Computed values

Crystal & Space group & Case & measured & Functional & Remark & Result \\
\hline
YCd2AsO6 & No. 146 & - & - & r²SCAN+D3(BJ) & - & total (electronic + ionic) dielectric constant 20.2 \\
La2W4PbSiGe2C2 & I4mm & - & - & r2SCAN & - & density 11.13 g cm⁻³; average nearest-neighbor distance 2.404 Å; lattice parameter a 6.047 Å; c 11.57 Å; avg. distance from Ge to its 5 NNs 2.654 Å; avg. distance from Pb to its 5 NNs 2.797 Å \\
ordered MgS0.25Te0.75 & No. 38 & - & - & HSE06 & - & frequency of the lowest Γ-point optical mode (negative values denote imaginary frequencies) 43.10 cm^-1 \\
In2Si2S3O3 & No. 1 & - & - & PBEsol & without LO-TO splitting & highest optical phonon frequency at Γ 853 cm^-1 \\
InGa2AlP4 & R3m & - & - & r2SCAN & - & cell volume per atom 21.7 Å3/atom \\
SrIr2As2 & No. 139 & - & - & HSE06 & - & frequency of the lowest Γ-point optical mode (negative values denote imaginary frequencies) 89.23 cm^-1 \\
CaZn2SnSi & No. 119 & - & - & r2SCAN & - & ρ0λ along c 127.6 10⁻¹⁶ Ω m² \\
ordered MnS0.75Te0.25 & No. 8 & - & - & r2SCAN & not the ground state & cell volume per atom 24.7 Å3/atom \\
CdMgS2 & Pmn21 & -1.2% uniaxial strain along [001] & - & r²SCAN+D3(BJ)-ATM & - & total (electronic + ionic) dielectric constant 7.4 \\
SrRu2O6 & No. 162 & (10-10) plane strained biaxially by -0.8% & - & PBEsol & - & elastic strain energy 0.641 meV/atom; average in-plane stress (tensile positive) -0.949 GPa \\
strontiofluorite (SrF2) & - & strained +4.5% in shear between [001] and [110] & SrF2 (Fm-3m): thermal conductivity = 8 W/(m K) (undoped) & PET-MAD-S 1.6 (machine-learned potential) & - & lattice thermal conductivity at 300 K, averaged over x, y and z 7.810 W/m·K; κl,avg (300 K, no isotope scattering) 7.821 W/m·K \\
SrCa2LaIr & No. 123 & - & - & r2SCAN & - & electronic DOS in a window of about ±0.2 eV centered on the Fermi energy 0.706 states/eV per atom; directionally averaged bare plasma frequency 3.040 eV; intraband plasma frequency ωp (E ∥ ab) 2.934 eV; Drude ħω_p (c-axis component) 3.241 eV; orientationally averaged ρλ figure of merit 23.60 10⁻¹⁶ Ω m²; basal-plane ρλ 25.25 10⁻¹⁶ Ω m² \\